First-principles data

Within rev-vdW-DF2 with spin-orbit coupling, a bilayer of α-In2Se3 (fourfold side down) on α-In2Se3 (fourfold side up) in AcBbA BcCaB stacking (sites lettered from the bottom, anions in capitals) (remark: not checked against measurements; a layer's own planes slip at some shifts, so it may keep its form only by symmetry) is found to have a Γ-point valence band edge referenced to the upper vacuum level of -6.423 eV, a VBM weight on layer 1 from the bottom of 1 %, a VBM weight on layer 2 from the bottom of 99 %, a CBM energy at the Γ point referenced to the top-surface vacuum level of -5.999 eV, a layer-projected weight of the conduction band minimum (CBM) on layer 1 from the bottom of 48 % and a layer-projected weight of the conduction band minimum (CBM) on layer 2 from the bottom of 52 %.